Compound	Symmetry	Case	Method	Result
orthorhombic InGa4Sb5(100) surface	Imm2	t_film = 4.4 Å	DFT-r2SCAN	mean NN distance 2.630 Å; extent of the slab's atomic coordinates along the surface normal 2.988 Å; shortest interatomic contact 2.606 Å
EuSnF7	P21	(001) surface, 8.1 Å film	DFT-PBEsol	mean NN distance 1.973 Å; extent of the slab's atomic coordinates along the surface normal 8.448 Å; shortest interatomic contact 1.893 Å
tetragonal Ag2CuSbTe4(100) surface	I-42m	t_film = 9.3 Å	DFT-r2SCAN	mean NN distance 2.670 Å; extent of the slab's atomic coordinates along the surface normal 9.405 Å; shortest interatomic contact 2.603 Å
hexagonal Sc4InBiN2(11-20) surface	P-6m2	t_film = 8.2 Å	DFT-r2SCAN	mean NN distance 2.365 Å; extent of the slab's atomic coordinates along the surface normal 8.161 Å; shortest interatomic contact 2.054 Å
rhombohedral Rh3Cu(11-20) surface	R-3m	t_film = 6.7 Å	DFT-r2SCAN	mean NN distance 2.548 Å; extent of the slab's atomic coordinates along the surface normal 5.137 Å; shortest interatomic contact 2.509 Å
Ti2Cr	I4/mmm	(101) surface, 11.6 Å film	DFT-r2SCAN	mean NN distance 2.472 Å; extent of the slab's atomic coordinates along the surface normal 10.54 Å; shortest interatomic contact 2.400 Å
rhombohedral RbLaS2(11-20) surface	R-3m	t_film = 4.3 Å	DFT-HSE06	mean NN distance 2.845 Å; extent of the slab's atomic coordinates along the surface normal 2.413 Å; shortest interatomic contact 2.693 Å
orthorhombic V3C(100) surface	Pmmn	t_film = 8.3 Å	DFT-r2SCAN	mean NN distance 1.985 Å; extent of the slab's atomic coordinates along the surface normal 6.605 Å; shortest interatomic contact 1.959 Å
tetragonal Cs2SnCl3Br(100) surface	I4mm	t_film = 11.0 Å	DFT-HSE06	mean NN distance 2.953 Å; extent of the slab's atomic coordinates along the surface normal 8.447 Å; shortest interatomic contact 2.574 Å
rhombohedral ThOI2	R3m	sheet, 1L	r²SCAN+D3(BJ)	mean NN distance 2.829 Å; vertical height h between the lowest and highest atoms 4.746 Å; a 4.037 Å
tetragonal TaMn5Al4(110) surface	P4/mmm	t_film = 8.4 Å	DFT-PBEsol	mean NN distance 2.532 Å; extent of the slab's atomic coordinates along the surface normal 6.928 Å; shortest interatomic contact 2.501 Å
rhombohedral BaCa2Zn2Ga2(11-20) surface	R-3m	t_film = 6.8 Å	DFT-r2SCAN	mean NN distance 2.839 Å; extent of the slab's atomic coordinates along the surface normal 5.776 Å; shortest interatomic contact 2.546 Å